Formula & Space group & Case & Theory & Remark & Result \\
\hline
wurtzite gallium nitride & - & $\mathrm{F_{i}}$, charge +1 & r²SCAN & such values missed their lab check, which had only other elements & initial-state shift in Ga 2p core-electron binding energy (ΔCEBE) from its perfect-crystal value, for a single atom 3.4 Å from the defect center 0.34 eV \\
zinc-blende GaAs & F-43m & Na on Ga's site, charge -2 & r²SCAN & such values missed their lab check, which had only other elements; one k-point can split like atoms by about 0.3 eV & initial-state Ga 2p core-level shift (CLS) in binding energy vs. pristine bulk, mean over 11 atoms 4.0 Å from the defect centre -0.58 eV \\